Compound  Case  Functional  Remark  Elastic momentum-transfer cross section Q_m at 100 eV [Å²]  Elastic momentum-transfer cross section Q_m at 300 eV [Å²]  Elastic momentum-transfer cross section Q_m at 1000 eV [Å²]  Elastic momentum-transfer cross section Q_m at 3000 eV [Å²]
pair of neutral He and Ti atoms in vacuum  lowest electronic state found, classical scattering by the repulsive part of the potential, by centre-of-mass energy  scalar-relativistic r2SCAN  not checked against measurements  1.25  0.576  0.215  0.0674